Compound & Space group & System & Method & Result \\
\hline
GePaSe3 & Pmc21, no. 26 & - & r2SCAN+rVV10 & net magnetic moment 0.0 μB/atom \\
Co2LiN3Sr2 & C2/c, no. 15 & - & r2SCAN meta-GGA & electrons per atom (filled shells, Co 3d) 7.5; band centre from the valence band top (filled shells, Co 3d) -2.69 eV; electrons per atom (filled shells, N 2p) 4.5; band centre from the valence band top (filled shells, N 2p) -3.55 eV \\
C12H8B2Br2O2 & P21/c, no. 14 & - & r2SCAN+rVV10 & gap slope with pressure -210 meV/GPa; calculated gap slope with log volume 2.86 eV; calculated least direct gap slope with log volume 1.11 eV; hydrostatic bulk modulus 13.6 GPa \\
Cl9Cs3CuHg2 & P-3m1, no. 164 & - & r2SCAN+rVV10 & nearest neighbours (Cu–Cl) 2.43 Å; nearest neighbours (Hg–Cl) 2.64 Å; nearest neighbours (Cs–Cl) 3.63 Å \\
PbSn3Te4 & Pm-3m & 119Sn Mössbauer spectrum & r2SCAN+rVV10 & isomer shift against CaSnO3 or SnO2 (Sn) 3.52 mm/s; quadrupole splitting (Sn) 0.02 mm/s; field gradient Vzz (Sn) -0.197 ×10²¹ V/m²; field gradient's asymmetry (Sn) 0.00 \\
Ba2Zn4Sn3Ge & P-4m2 & - & r2SCAN meta-GGA & states at the Fermi level 0.28 per eV per atom \\
NaO4SmTi & P4/nmm, no. 129 & - & r2SCAN meta-GGA & elastic constant (C11) 227 GPa; elastic constant (C12) 56.0 GPa; elastic constant (C13) 102 GPa; elastic constant (C33) 166 GPa; elastic constant (C44) 53.8 GPa; elastic constant (C66) 76.5 GPa \\
InIr4MgSc2 & P4/mmm, no. 123 & - & r2SCAN meta-GGA & shear modulus 87.1 GPa; Young's modulus 225 GPa; Poisson ratio 0.29; density 12.9 g/cm³; hydrostatic bulk modulus 181 GPa; universal anisotropy index 0.22 \\
AuSb3 & Cmmm, no. 65 & - & r2SCAN+rVV10 & electrons per atom (filled shells, Au 5d) 9.6; band centre from the Fermi level (filled shells, Au 5d) -4.96 eV; electrons per atom (filled shells, Sb 5s) 1.8; band centre from the Fermi level (filled shells, Sb 5s) -9.27 eV; electrons per atom (filled shells, Sb 5p) 3.3; band centre from the Fermi level (filled shells, Sb 5p) -3.35 eV \\
Co6La12Mg & Im-3, no. 204 & - & r2SCAN meta-GGA & net magnetic moment 0.0 μB/atom \\
Ba2Pt4Zn5 & Fmmm, no. 69 & - & r2SCAN meta-GGA & formation energy -0.6 eV/atom \\
Ba2Zn17 & R-3m & - & r2SCAN meta-GGA & reflectance (450 nm) 74 %; reflectance (550 nm) 72 %; reflectance (633 nm) 71 %; reflectance (650 nm) 71 % \\
Cu2FePd9 & P4/mmm, no. 123 & - & r2SCAN meta-GGA & states at the Fermi level 0.91 per eV per atom \\
FeMnSi4 & P4/mmm, no. 123 & - & r2SCAN meta-GGA & interband ε2 (0.5 eV) 26; interband ε2 (0.75 eV) 16; interband ε2 (1 eV) 11; interband ε2 (1.25 eV) 9.2; interband ε2 (1.5 eV) 8.5; interband ε2 (2 eV) 14 \\
F5Mn3O & C2/m, no. 12 & - & r2SCAN+U & electron density of states mass 7.8 m_e; effective density of conduction states at 300 K 5.4e+20 per cm³; distance to the next conduction band of its spin 0.01 eV; hole mass 6.4 m_e; hole density of states mass 5.4 m_e; effective density of valence states at 300 K 3.1e+20 per cm³ \\
Mg3(AsO4)2 & Cmce & - & r2SCAN shifted to the HSE06 gap & onset of direct absorption at 1 per μm 5.31 eV; calculated onset above band gap 0.23 eV; onset of direct absorption at 10 per μm 6.31 eV; direct absorption at 589 nm 0.00 per μm; efficiency of an ideal solar cell 0.5 μm thick by direct absorption 0.0 % \\
B3IrW3 & Cmcm, no. 63 & - & r2SCAN meta-GGA & colour CIELAB (L*) 82; colour CIELAB (a*) -1; colour CIELAB (b*) 5; colour CIELAB (C*) 6 \\
AuBiCaPd & F-43m, no. 216 & - & r2SCAN meta-GGA & formation energy -0.5 eV/atom \\
AgGa3Sc4 & P4/mmm, no. 123 & - & r2SCAN meta-GGA & interband ε2 (3 eV) 13; interband ε2 (5 eV) 8.6 \\
Sr3LaMn4O12 & Im-3m & - & r2SCAN+U & quadrupole coupling size (La) 2.24 MHz; highest NQR line (La) 0.480 MHz; field gradient Vzz (Mn) 1.26 ×10²¹ V/m²; field gradient's asymmetry (Mn) 0.26; quadrupole coupling size (Mn) 10.1 MHz; highest NQR line (Mn) 2.98 MHz \\
AlGe3Ni4 & Cm, no. 8 & - & r2SCAN meta-GGA & resistivity times mean free path along worst axis 17.4 ×10⁻¹⁶ Ω m² \\
N5Na5V2 & C2/m, no. 12 & - & r2SCAN meta-GGA & energy above hull 0.0 meV/atom; cohesive energy 3.91 eV/atom; density 3.19 g/cm³ \\
FeFr2Te2 & Ibam, no. 72 & - & r2SCAN with spin–orbit coupling & magnetic anisotropy constant 0.38 MJ/m³; magnetic anisotropy energy 0.51 meV per magnetic atom \\
In5Mg2Pd3 & Cmc21, no. 36 & - & r2SCAN meta-GGA & mean Bader basin volume (Mg) 6.9 Å³; mean Bader basin volume (Pd) 25.0 Å³; mean Bader basin volume (In) 22.8 Å³ \\